Calculated properties

With PBEsol, we obtain for CaLaZnSbO6 [Cm] a shear modulus (Hill average) of 49.06 GPa, a Young's modulus (Hill average) of 132.2 GPa, a Poisson's ratio (Hill average) of 0.347, a longitudinal speed of sound in a polycrystal of 5.815 km/s and a transverse speed of sound in a polycrystal of 2.813 km/s. With PET-OMat-S (machine-learned potential), we obtain for wurtzite-derived Mg2SbN3 [Cmc21] (-0.8% uniaxial strain along [001]) a mean lattice thermal conductivity at 300 K of 33.96 W/(m K) and a mean lattice thermal conductivity at 300 K with a single isotope of each element of 35.18 W/(m K). With PET-MAD-S 1.6 (machine-learned potential), we obtain for RhPdCuAl [F-43m] (at 6 GPa) a volume of 13 Å³/atom. With PET-OMat-S (machine-learned potential), we obtain for MnNiGa [P6$_3$/mmc] a volume of 13 Å³/atom. Calculations on GaAlS$_2$Se [Cm] (-1.2% [010] uniaxial strain) with PBEsol yield a volume of 22 Å³/atom. With r²SCAN+D4, we obtain for hexagonal InGaO$_3$ [P6$_3$/mmc] (-1.5% [11-20] uniaxial strain) a lowest optical phonon at the zone centre (negative if imaginary) of 85.95 cm⁻¹, a mean electronic relative permittivity of 4.058 and a long-wavelength refractive index (mean over directions) of 2.014. Calculations on K$_2$SnCl$_2$I$_4$ [C2/m] with PET-OMat-S+D3(BJ) (machine-learned potential) yield a volume of 36 Å³/atom. Calculations on SrNiSO$_6$ [P312] with HLE16 yield an electron effective mass of 2.88 m_e. Calculations on Ag$_2$HgGeS$_3$Te [Cm] (-1.5% biaxial strain parallel to (001)) with r2SCAN (remark: without LO-TO splitting) yield a highest zone-center phonon of 373 cm-1. With DD-PBE0, we obtain for Zr2HfGeO8 [I-4] a calculated band gap of 6.1 eV. With r2SCAN, we obtain for ordered Cd$_{0.25}$Hg$_{0.5}$Zn$_{0.25}$S [Cm] (-0.5% [100] uniaxial strain) a volume of 24 Å³/atom. With HSE12s, we obtain for NbPt$_2$Zn$_3$ [P4/mmm] a calculated band gap of 0.0 eV.